| formula | symmetry | system | method | electronic DOS in a window of about ±0.4 eV centered on the Fermi energy [states/eV per atom] |
|---|---|---|---|---|
| LaCu4P3 | P4/mmm | neutral O in an interstitial position, 32-atom simulation cell | DFT (r2SCAN) | 0.342 |